{"formula": "Sn4Si4C5Ge3", "sg": "P1", "case": "Al dopant on a Si site (site 2 of 4), on 1 of 8 sublattice sites", "xc": "DFT (LDA)", "remark": "doubtful: it includes the strain energy of another functional's geometry", "substitutional energy [eV]": -0.1}
{"formula": "D022 NbAl3", "sg": "I4/mmm", "case": "Hg substituting for Al (site 2 of 2), 1 in 27", "xc": "PET-OMat-S (machine-learned potential)", "substitutional energy [eV]": 1.2}
{"formula": "Cu4Ba3Sb4", "sg": "P-1", "case": "Au dopant on a Cu site (3-fold site), on 1 of 12 sublattice sites", "xc": "PET-OMat-S (machine-learned potential)", "substitutional energy [eV]": -0.7}
{"formula": "Mg2Co2Ge", "sg": "C2/m", "case": "Zn substituting for Ge, 1 in 6", "xc": "PET-OMat-S (machine-learned potential)", "substitutional energy [eV]": 0.7}
{"formula": "Pt2Al3", "sg": "P-3m1", "case": "Ru substituting for Pt, 1 in 18", "xc": "DFT-r2SCAN", "substitutional energy [eV]": 1.4}
{"formula": "Cu2ZnSiSTe3", "sg": "Cm", "case": "Sb substituting for Te (site 1 of 2), 1 in 12", "xc": "DFT-PBEsol", "substitutional energy [eV]": 0.8}
{"formula": "Y2TeS", "sg": "P63/mmc", "case": "N dopant on a S site, on 1 of 8 sublattice sites", "xc": "DFT-r2SCAN", "remark": "doubtful", "substitutional energy [eV]": 1.5}
{"formula": "eta-Ti3N2", "case": "O dopant on a N site, on 1 of 14 sublattice sites", "xc": "DFT-PBEsol", "substitutional energy [eV]": -1.3}
{"formula": "stannite HgCu2SiTe4", "case": "S dopant on a Te site, on 1 of 16 sublattice sites", "xc": "WC", "remark": "doubtful: it includes the strain energy of another functional's geometry", "substitutional energy [eV]": -0.6}
{"formula": "RbCaH2F", "sg": "P4/mmm", "case": "Mg substituting for Ca, 1 in 6", "xc": "DFT-PBEsol", "substitutional energy [eV]": 0.9}
{"formula": "ZnBeTe2", "sg": "Cm", "case": "Cu dopant on a Zn site (site 2 of 2), on 1 of 8 sublattice sites", "xc": "DFT-HSE06", "remark": "doubtful: it includes the strain energy of another functional's geometry", "substitutional energy [eV]": 1.5}
{"formula": "InLiSe2", "sg": "I41/amd", "case": "Sb dopant on a Se site, on 1 of 16 sublattice sites", "xc": "DFT-PBEsol", "substitutional energy [eV]": 2.0}
{"formula": "IrBaP", "sg": "P213", "case": "B dopant on a P site, on 1 of 8 sublattice sites", "xc": "DFT-PBEsol", "substitutional energy [eV]": 2.8}
{"formula": "WNb2TaS8", "sg": "R3m", "case": "Br dopant on a S site (site 5 of 8), on 1 of 24 sublattice sites", "xc": "DFT-r2SCAN", "remark": "doubtful: it includes the strain energy of another functional's geometry", "substitutional energy [eV]": -0.1}
{"formula": "HgLi2Br4", "sg": "P-42m", "case": "Sb dopant on a Hg site, on 1 of 4 sublattice sites", "xc": "DFT-PBEsol", "substitutional energy [eV]": 1.6}
{"formula": "SnGe", "sg": "P-1", "case": "Sb dopant on a Sn site (site 2 of 3), on 1 of 12 sublattice sites", "xc": "DFT-HSE06", "substitutional energy [eV]": 0.5}
{"formula": "AlIr2TaSr", "sg": "I-4m2", "case": "Si dopant on an Al site, on 1 of 5 sublattice sites", "xc": "DFT (LDA)", "remark": "doubtful: it includes the strain energy of another functional's geometry", "substitutional energy [eV]": 0.1}
{"formula": "Zn3RhCa3", "sg": "P-1", "case": "La dopant on a Ca site (8-fold site), on 1 of 12 sublattice sites", "xc": "PET-OMat-S (machine-learned potential)", "substitutional energy [eV]": -0.4}
{"formula": "Al5NiPt3", "sg": "P3m1", "case": "Pb dopant on an Al site (site 4 of 5), on 1 of 20 sublattice sites", "xc": "DFT-HSE06", "remark": "doubtful: it includes the strain energy of another functional's geometry", "substitutional energy [eV]": 1.7}
{"formula": "AlB2-type ScB2", "case": "P dopant on a B site, on 1 of 16 sublattice sites", "xc": "DFT-HSE06", "substitutional energy [eV]": -0.2}
{"formula": "ZnCdMg6S8", "sg": "P4/mmm", "case": "As dopant on a S site (next to 6 Mg), on 1 of 16 sublattice sites", "xc": "DFT-PBEsol", "substitutional energy [eV]": 3.2}
{"formula": "BiCu2LaO2Se2", "sg": "P4mm", "case": "In dopant on a Bi site, on 1 of 4 sublattice sites", "xc": "MACE-MPA-0 (machine-learned potential)", "substitutional energy [eV]": 0.1}
{"formula": "ZrTiTa2N4", "sg": "Pmm2", "case": "Hf substituting for Ti, 1 in 4", "xc": "PET-MAD-S 1.6 (machine-learned potential)", "substitutional energy [eV]": -0.1}
{"formula": "HfPtSi", "sg": "Pnma", "case": "Sc substituting for Hf, 1 in 8", "xc": "DFT-r2SCAN", "substitutional energy [eV]": -0.2}